First-principles data

Calculations on Al (space group Fm-3m) (-2% uniaxial strain along [001]) with r2SCAN meta-GGA (remark: doubtful) yield an E(ε) − E(0) of 2.778 meV/atom.